Computed values

Calculations on tetragonal Sc₄Ru₃Si (P4/mmm, #123) with DFT (r2SCAN) yield a nearest-neighbour Sc–Ru distance of 2.70 Å and a nearest-neighbour Sc–Si distance of 2.82 Å.

Calculations on In2Te3 (P21/c) with r2SCAN+rVV10 yield a nearest-neighbour In–Te distance of 2.75 Å.